Calculated properties

formula  symmetry  case  theory  calculated bandgap [eV]
Ag1 H2 Li1 O2  Pm  at 4 GPa  PBEsol  0.0